Simulation summary

* gaseous OsI4, name: osmium tetraiodide: PBE0-D3(BJ)//ωB97X-D3(BJ) (remark: not checked against measurements; the ion may have a lower form) adiabatic IP 7.96 eV